DFT results

Task: estimate the PBEsol result for a (010)-oriented film of lutetium yttrium oxide (LuYO4) (film thickness ~7 Å, plane indexed on the ordered lattice, Dy replacing the outermost Lu atoms).
Answer: magnetic moment 0.4 μB per atom

Q: What does LDA give for a (110)-oriented film of intermetallic Ta2WCu (thickness: approx. 9 Å)?
A: The density of states within about 0.2 eV of the Fermi level is 0.811 states/eV per atom.

Q: What does r2SCAN give for a (1 1 1)-oriented surface of antifluorite dimagnesium carbide (15.7 Å thick)?
A: The electron affinity is 1.9 eV.

Task: estimate the rVV10 result for a sheet of PbO (P63mc) (4 layers) (remark: doubtful).
Answer: hole mass (harmonic mean over directions) 2.954 m_e

Task: estimate the PBEsol result for the neutral Ga self-interstitial in intermetallic Hf2In4Ga (P4/mbm, tetragonal) (vs. pure elements, 28 atoms/cell).
Answer: formation energy 0.7 eV

Task: estimate the PET-OMat-S (machine-learned potential) result for A15 W3Si (Pm-3n, cubic).
Answer: longitudinal speed of sound in a polycrystal 5.507 km/s, transverse speed of sound in a polycrystal 3.084 km/s and elastic Debye temperature 413.1 K

Q: What does HISS+SOC give for intermetallic TaRh2Zn (I4/mmm, tetragonal)?
A: The calculated band gap is 0.0 eV.

Task: estimate the r2SCAN+D3(BJ)-ATM result for a (0 1 0)-oriented surface of calcium phosphide (CaP4) (P21/c, monoclinic) (10.3 Å thick).
Answer: surface energy 0.9 J/m²